## Ca2Cu2Te3 [C2/m]
r²SCAN results
crystallographic density D_x: 5.23 g/cc
formation energy with respect to competing phases: 32 meV atom⁻¹
cohesive energy E_c: 3.78 eV atom⁻¹
density of states at the Fermi level: 0.02 per eV per atom

## Ba2Sr2BeO5 [Cmcm]
r²SCAN results
crystallographic density D_x: 5.24 g/cc
formation energy with respect to competing phases: 93 meV atom⁻¹
cohesive energy E_c: 5.39 eV atom⁻¹